DFT results

[GGA-PBEsol] Nb2LiNaO6 in R3, W replacing Nb (WNb) (3-fold site), 1/8 substitution (remark: doubtful): largest spin moment on one atom = 0.514 μB
[GGA-PBEsol] NiTiCl6 in R3: largest spin moment on one atom = 1.386 μB
[GGA-PBE] alpha-Fe (111) surface, thickness t = 6.6 Å: largest spin moment on one atom = 2.835 μB
[LDA] CrCsAs2Te7 in C2: largest spin moment on one atom = 2.854 μB
[rev-vdW-DF2] VHf2NbO8 in I-4: largest spin moment on one atom = 1.762 μB
[r²SCAN+rVV10] Ag2ReCl6 in R-3 (remark: not the ground state): largest spin moment on one atom = 1.854 μB
[GGA-PBEsol] VLi6Br8 in Fm-3m: largest spin moment on one atom = 2.499 μB
[HSE03] TaVO4 in Pmma: largest spin moment on one atom = 1.789 μB
[LDA] IrMgSr3O6 in R-3c: largest spin moment on one atom = 0.343 μB
[GGA-PBE] GaTe, neutral Ga antisite on the Te site (GaTe) in a sheet, cell size N_atoms = 36: largest spin moment on one atom = 0.103 μB
[AM05] Ta2FeO6 (100) surface in P42/mnm, thickness t = 7.2 Å: largest spin moment on one atom = 3.588 μB
[GGA-PBE] Ge6Si6SeN15 in R3 (remark: doubtful): largest spin moment on one atom = 0.022 μB